First-principles data

We ran MACE-MPA-0 (machine-learned potential) on CuGe2As3 (Cc) and found that its K_0 is 54 GPa.
We ran MACE-MPA-0 (machine-learned potential) on tetragonal intermetallic Mg3Y4Al (#123) and found that its K_0 is 46 GPa.